First-principles data

We ran DFT (r2SCAN) on cubic TaNb6Al (Pm-3) and found that its unscreened plasma energy of free electrons is 3.08 eV, its lowest plasmon is 20.46 eV, its plasmonic quality −ε1/ε2 at 633 nm is 0.25, its sunlight absorbed by an opaque piece is 33 %, its daylight through a 10 nm film is 16 % and its mean interband ε2 from 800 to 2500 nm is 73.
We ran DFT (r2SCAN) on orthorhombic TiRhPdCu (Pmmm) and found that its elastic constant (C11) is 281 GPa, its elastic constant (C12) is 185 GPa, its elastic constant (C13) is 157 GPa, its elastic constant (C22) is 295 GPa, its elastic constant (C23) is 141 GPa and its elastic constant (C33) is 294 GPa.